{"compound": "CdPb4STe4(11-20) surface", "space_group": "#166", "system": "4.4 Å film", "method": "r²SCAN+rVV10", "remark": "doubtful: it includes the strain energy of another functional's geometry", "surface energy [J/m²]": 0.29}
{"compound": "InCu3Ag", "space_group": "#2", "system": "neutral v(Cu) (site 1 of 4), 30-atom cell", "method": "HSE06 hybrid DFT", "density of states within about 0.4 eV of the Fermi level [states/eV per atom]": 0.242}
{"compound": "HgCd4MgS6", "space_group": "#8", "system": "neutral Hg(Cd) (site 1 of 4), 36-atom cell", "method": "HSE06 hybrid DFT", "mean outward shift of the defect site's first shell of neighbours [Å]": 0.015, "largest shift of a host atom [Å]": 0.016}
{"compound": "H3OBr", "space_group": "#160", "system": "nanosheet, 3 layers", "method": "TASK", "remark": "doubtful: the result may have an error that comes from the set-up or the analysis", "mean electron effective mass [electron masses]": 0.84}
{"compound": "Pd8Si2P", "space_group": "#2", "system": "neutral Pd(Si), 33-atom cell, from the pure elements", "method": "r²SCAN+SOC", "remark": "doubtful: it includes the strain energy of another functional's geometry", "formation energy [eV]": 2.93}
{"compound": "CaO2", "space_group": "Pna21", "system": "(010) surface, 5.4 Å film", "method": "SCAN", "remark": "doubtful: it includes the strain energy of another functional's geometry", "surface energy [J/m²]": 1.53}
{"compound": "IrFeTi2", "space_group": "#123", "method": "r²SCAN-L", "density of states within about 0.4 eV of the Fermi level [states/eV per atom]": 0.660, "spin polarisation near the Fermi level [%]": 37.55, "largest spin moment on one atom [μB]": 1.196}
{"compound": "Zn8Ta(100) surface", "space_group": "#139", "system": "4.1 Å film", "method": "GGA-PBEsol", "surface energy [J/m²]": 1.27}